With HSE03, we obtain for the (11-20) face of wurtzite indium antimonide (4.6 Å slab) an E_vac − E_VBM of 5.32 eV. Experimentally, InSb (F-43m) has an ionisation energy of 4.9 eV.
With r²SCAN+rVV10, we obtain for a 2D form of BiBr6Sb (R3) (3-layer slab) an E_vac − E_VBM of 6.91 eV.
With DFT (LDA), we obtain for a 2D form of scacchite (manganese(II) chloride) (1 layer thick) (remark: not the ground state) an E_vac − E_VBM of 6.38 eV.
Calculations on the (100) face of LiP5 (Pna21) (15.8 Å slab) with DFT-HSE06 (remark: doubtful: the cells may differ in a second way, such as a distortion that only some of them made, so their differences needn't come from the stated change) yield an E_vac − E_VBM of 4.92 eV.
Calculations on the (010) surface of MgCd2ZnTe4 (Cm) (4.6 Å film) with DFT-PBE yield an E_vac − E_VBM of 5.54 eV.
With DFT-PBE, we obtain for the (110) face of rock salt strontium sulfide (4.2 Å slab) an E_vac − E_VBM of 4.64 eV.
With DFT-PBE, we obtain for the (110) surface of chalcopyrite AgGaS2 (I-42d) (6.1 Å film) an E_vac − E_VBM of 6.00 eV.
Calculations on the (11-20) face of Ba2CLi2S (P-6m2) (8.3 Å slab) with DFT-r2SCAN yield an E_vac − E_VBM of 2.25 eV.
With r²SCAN+D3(BJ)-ATM, we obtain for the (100) surface of α-MgH2 (P42/mnm) (6.7 Å film) an E_vac − E_VBM of 6.23 eV.
With SCAN, we obtain for the (001) surface of rock-salt PbSe (Fm-3m) (9.3 Å film) an E_vac − E_VBM of 4.66 eV.
With DFT-PBE, we obtain for the (100) surface of NbVO5 (Pmn21) (3.7 Å film) an E_vac − E_VBM of 7.04 eV.
With PW91, we obtain for the (100) face of monoclinic gallium oxide (11.9 Å slab) an E_vac − E_VBM of 7.10 eV.